Calculated properties

With r²SCAN on r²SCAN+rVV10 geometries, we obtain for a C atom (bonded to H, 2 C and Hf, and to Mo of the surface) of intact adsorbed Hf(MeCp)2Me(OMe) on bare Mo(110) surface (surface coverage 0.65 nm⁻²) (remark: partly dissociated, with a bond stretched by over 18%; at best metastable, as a reacted form is lower) a Bader charge of C (ground state) of -0.38 e, a Bader charge of C (with the core hole, counting its charge) of -1.29 e and an adsorbate's gain of Bader electrons with the core hole (which overstates the charge transfer) of 0.71.

With r²SCAN on r²SCAN+rVV10 geometries, we obtain for a C atom (in C3H9Si; bonded to 3 H and Si; one of 3 alike) of reacted SiMe3Cl (split into C3H9Si (on O) and Cl (on Al)) on hydroxylated α-Al2O3(0001) (5.1 terminal OH/nm², 5.1 bridging OH/nm²) (surface coverage 0.73 nm⁻²) (remark: other products may be lower) a Bader charge of C (ground state) of -0.77 e, a Bader charge of C (with the core hole, counting its charge) of -1.43 e, an adsorbate's gain of Bader electrons with the core hole (which overstates the charge transfer) of 0.09 and a range of the initial-state C 1s shifts over the like atoms (highest less lowest) of 0.24 eV.

With r²SCAN on r²SCAN+rVV10 geometries, we obtain for a C atom (in a molecule with no bond to the surface; bonded to H, O and C) of intact adsorbed butanal on trimethylsilylated α-cristobalite SiO2(101) (2.4 OSiMe3/nm², 2.4 OH/nm²) (surface coverage 0.61 nm⁻²) (remark: one of several forms of this termination; at best metastable, as a reacted form is lower; less sure, as electrons probably drifted into a level that the hole pulls down) a Bader charge of C (with the core hole, counting its charge) of -0.06 e and an adsorbate's gain of Bader electrons with the core hole (which overstates the charge transfer) of 0.16.

Calculations on a C atom (bonded to 2 H, C and S) of intact adsorbed EtSH on bare β-Si3N4(10-10) (coverage 0.76 per nm²) with r²SCAN on r²SCAN+rVV10 geometries yield a Bader charge of C (ground state) of -0.10 e.

Calculations on a C atom (in C2H6N; bonded to 3 H and N; one of 2 alike) of reacted SiMe2(NMe2)2 (split into C4H12NSi (on Ga and O) and C2H6N (on Ga)) on clean β-Ga2O3(010) surface (surface coverage 0.73 nm⁻²) with r²SCAN on r²SCAN+rVV10 geometries (remark: the surface is metastable, as it has a lower form; other products may be lower) yield a Bader charge of C (ground state) of 0.21 e, a Bader charge of C (with the core hole, counting its charge) of -0.80 e, an adsorbate's gain of Bader electrons with the core hole (which overstates the charge transfer) of 0.21 and a range of the initial-state C 1s shifts over the like atoms (highest less lowest) of 0.08 eV.

Calculations on a C atom (in C3H9Si; bonded to 3 H and Si; one of 2 alike) of the adsorbed product of the step SiMe3(NMe2) → SiMe3* + NMe2* on bare Re(0001) surface (surface coverage 0.95 nm⁻²) with r²SCAN on r²SCAN+rVV10 geometries (remark: the product may have lower forms) yield a Bader charge of C (ground state) of -0.69 e, a Bader charge of C (with the core hole, counting its charge) of -1.38 e, an adsorbate's gain of Bader electrons with the core hole (which overstates the charge transfer) of 0.58 and a range of the initial-state C 1s shifts over the like atoms (highest less lowest) of 0.33 eV.

Calculations on interstitial C in ZrSi2 in Cmcm (most stable site, C next to 3 Si and 2 Zr) with r²SCAN yield a Bader charge of C of -2.55 e and a Bader volume of C of 13.4 Å³.

Calculations on a C atom (bonded to O and W; C-O 1.14 Å, C-W 2.05 Å; one of 2 alike) of intact adsorbed W(CO)6 on pristine AlN(10-10) (surface coverage 1.08 nm⁻²) with r²SCAN on r²SCAN+rVV10 geometries (remark: at best metastable, as a reacted form is lower; a bond of the surface opens) yield a Bader charge of C (ground state) of 0.84 e, a Bader charge of C (with the core hole, counting its charge) of 0.29 e, an adsorbate's gain of Bader electrons with the core hole (which overstates the charge transfer) of 0.28 and a range of the initial-state C 1s shifts over the like atoms (highest less lowest) of 0.08 eV.

With r²SCAN on r²SCAN+rVV10 geometries, we obtain for a C atom (bonded to 3 H and Si; one of 5 alike) of intact adsorbed SiMe3(NHSiMe3) on bare Ta(110) surface (surface coverage 0.81 nm⁻²) a Bader charge of C (ground state) of -0.70 e and a range of the initial-state C 1s shifts over the like atoms (highest less lowest) of 0.17 eV.

With r²SCAN on r²SCAN+rVV10 geometries, we obtain for a C atom (in C4H10AlO; bonded to 3 H and C; one of 2 alike) of the adsorbed product of the step AlMe2(OiPr) → AlMe(OiPr)* + Me* on pristine wurtzite ZnO(10-10) (surface coverage 0.75 nm⁻²) (remark: the product may have lower forms) a Bader charge of C (ground state) of -0.01 e, a Bader charge of C (with the core hole, counting its charge) of -1.11 e, an adsorbate's gain of Bader electrons with the core hole (which overstates the charge transfer) of 0.14 and a range of the initial-state C 1s shifts over the like atoms (highest less lowest) of 0.19 eV.

Calculations on a C atom (in C2H6InO3; bonded to 2 H, O and In) of the adsorbed product of the step O-InMe2* + O3 → O-InMe(CH2-OOOH)* (earlier: InMe3 binds at O-H and loses Me as CH4) on OH-terminated bixbyite In2O3(111) with a bridging OH density of 3.4 nm⁻² (surface coverage 0.56 nm⁻²) with r²SCAN on r²SCAN+rVV10 geometries (remark: the product may have lower forms) yield a Bader charge of C (ground state) of 0.11 e, a Bader charge of C (with the core hole, counting its charge) of -0.66 e and an adsorbate's gain of Bader electrons with the core hole (which overstates the charge transfer) of 0.19.

Calculations on a C atom (bonded to 3 H and N; one of 8 alike) of intact adsorbed Hf(NMe2)4 on buckled-dimer Si0.5Ge0.5(100)p(2×2) surface without adsorbates (surface coverage 0.82 nm⁻²) with r²SCAN on r²SCAN+rVV10 geometries (remark: one random arrangement of the alloy; a bond of the surface opens) yield a Bader charge of C (ground state) of 0.39 e, a Bader charge of C (with the core hole, counting its charge) of -0.77 e, an adsorbate's gain of Bader electrons with the core hole (which overstates the charge transfer) of 0.28 and a range of the initial-state C 1s shifts over the like atoms (highest less lowest) of 0.70 eV.

With r²SCAN on r²SCAN+rVV10 geometries, we obtain for a C atom (bonded to O and 2 C, and to O of the surface) of intact adsorbed hexafluoroacetylacetone (enol) on bare Cu2O(111) (coverage 0.81 per nm²) (remark: another termination may be more stable; the surface is metastable, as it has a lower form; includes a rearrangement of the slab; at best metastable, as a reacted form is lower) a Bader charge of C (ground state) of 1.07 e.

With r²SCAN on r²SCAN+rVV10 geometries, we obtain for a C atom (in C8H20N2OTa; bonded to N and 3 C) of the adsorbed product of the step O-Ta(NtBu)(NEt2)2* + H2O → O-Ta(NtBu)(NEt2)(OH)* + HNEt2 (earlier: Ta(NtBu)(NEt2)3 binds at O-H and loses NEt2 as HNEt2) on hydroxylated monoclinic HfO2(-111), with 2.3 terminal OH and 2.3 bridging OH per nm² (coverage 0.76 per nm²) (remark: the product may have lower forms) a Bader charge of C (ground state) of 0.42 e, a Bader charge of C (with the core hole, counting its charge) of -0.67 e and an adsorbate's gain of Bader electrons with the core hole (which overstates the charge transfer) of 0.19.

With r²SCAN on r²SCAN+rVV10 geometries, we obtain for a C atom (bonded to 3 H and Pt; C-Pt 2.06 Å; one of 2 alike) of intact adsorbed Pt(MeCp)Me3 on pristine GaAs(110) (surface coverage 0.74 nm⁻²) (remark: partly dissociated, with a bond stretched by over 18%; a charge-transfer final state, so the main line may lie higher) a Bader charge of C (with the core hole, counting its charge) of -1.05 e and an adsorbate's gain of Bader electrons with the core hole (which overstates the charge transfer) of 0.43.

With r²SCAN on r²SCAN+rVV10 geometries, we obtain for a surface C atom (bonded to 3 C, and to Hf of the adsorbate; 0.1 Å above the adsorbate-free surface's top heavy atom) beside reacted Hf(NMe2)4 (split into C8H23HfN4 (on C) and H (on C)) on clean diamond(100) in the symmetric-dimer (2×1) structure (surface coverage 0.99 nm⁻²) (remark: other products may be lower) a Bader charge of C (ground state) of -0.37 e and a Bader charge of C (with the core hole, counting its charge) of -1.01 e.